Calculated properties

| Crystal | Theory | Concentration coefficient of the stacking fault energy (SFE) [mJ/m² per at.%] | Stacking fault energy of the pure metal [mJ/m²] | Change in crystal volume due to one solute atom [Å^3] |
|---|---|---|---|---|
| solid solution of hafnium in ruthenium | r2SCAN | -28.945 | 702.062 | 6.282 |